Simulation summary

BeCd2STe2 in P63mc, on the lattice of BeZn2STe2
functional: r2SCAN0
calculated band-gap energy: 2.37 eV

HgZnSSe in R3m, biaxially strained by -1% in the (0001) plane
functional: r²SCAN
mean atomic volume: 24.0 Å3/atom

Cs2ZrBr6 in P-3m1
functional: PBEsol
mean atomic volume: 34.6 Å3/atom

Zr3Ti3SiAs2 in P-62m
functional: SevenNet-0 (machine-learned potential)
remark: without LO-TO splitting
top zone-centre optical mode: 337 cm⁻¹

potassium thallium tantalum selenide K2TlTaSe4 in I-42m
functional: r²SCAN
min. optical phonon freq. at Γ (imag. as negative): 37.71 cm⁻¹
ε_∞ (isotropic average): 4.901
mean long-wavelength refractive index: 2.214
linear birefringence (e-ray index minus o-ray index): 0.350

TiRuPdPt in Pmmm
functional: PBEsol
mean atomic volume: 14.2 Å3/atom

Cd2Zn3Se5 in I-4m2
functional: r²SCAN
mean atomic volume: 25.0 Å3/atom

sodium silver zirconium selenide NaAg3ZrSe4 in P-43m, biaxially strained by +1% in the (111) plane
functional: LDA
mean atomic volume: 26.0 Å3/atom

MgSiO3 in R32, at 6 GPa
functional: r²SCAN
calculated band-gap energy: 6.41 eV
expt.: MgSiO3 (enstatite, Pbca) at ambient pressure: band gap = 8.8 eV (300 K, normal-incidence specular reflectance)

ordered Ga0.8Al0.2As in I-4
functional: rev-vdW-DF2
calculated band-gap energy: 0.68 eV
expt.: Ga0.8Al0.2As (alloy, F-43m): band gap = 1.7 eV (film, host layers of quantum well solar cell)

Al2NP in Pmn21, +3% biaxial strain in the (001) plane
functional: TPSS
strain energy: 22.48 meV/atom
⟨σ_∥⟩ (tension positive): 7.783 GPa

scandium aluminum fluoride ScAlF6 in Fm-3m
functional: TM
heat of formation: -3.82 eV per atom

intermetallic PdAl in P213
functional: r²SCAN
room-temperature resistivity: 13.3 μΩ-cm

ordered Cd0.8Zn0.2Te in I-4m2
functional: PBEsol
harmonic mean of the directional hole effective masses: 0.148 m0
polycrystalline shear modulus in the Voigt-Reuss-Hill approximation: 15.50 GPa
VRH-averaged elastic modulus E: 41.50 GPa
C11: 67.54 GPa
C12: 24.37 GPa

Zr2AuGa in P4/mmm
functional: PBEsol
average DOS within approximately ±0.2 eV of the Fermi level: 0.785 states/eV per atom
mean carrier speed at the Fermi energy: 4.105 10⁵ m/s
polycrystalline shear modulus in the Voigt-Reuss-Hill approximation: 49.25 GPa
VRH-averaged elastic modulus E: 131.2 GPa
C11: 157.6 GPa
C12: 108.7 GPa

calcium indium manganese fluoride CaInMnF6 in P312
functional: LDA
net spin moment: 0.44 μB per atom

hafnium zirconium niobium nitride Hf3ZrNb2N6 in P-6m2
functional: HSE06
average DOS within approximately ±0.4 eV of the Fermi level: 0.281 states/eV per atom

rubidium gold selenide RbAuSe in Cmcm
functional: PBEsol
highest zone-center phonon frequency of the computed cell: 234.7 cm⁻¹

calcium zinc sulfide CaZn4S5 in I-4m2
functional: SCAN
harmonic mean of the directional hole effective masses: 0.868 m0

CuBi2F8 in C2/m
functional: PBEsol+SOC
highest spin magnetic moment among all atomic sites: 0.711 μ_B
maximum absolute local orbital moment: 0.149 μ_B

MgYNO in Pmc21
functional: SevenNet-0 (machine-learned potential)
K_0: 114 GPa

CsAuS2 in P4/mbm, on the lattice of RbAuS2
functional: HSE06
calculated E_g (direct): 2.444 eV

IrPdCuGa in F-43m, at 2.5 GPa
functional: PBEsol
mean atomic volume: 13.2 Å3/atom

lead tin sulfide Pb3SnS4 in Amm2, biaxially strained by +0.8% in the (001) plane
functional: HSE06
calculated band-gap energy: 1.46 eV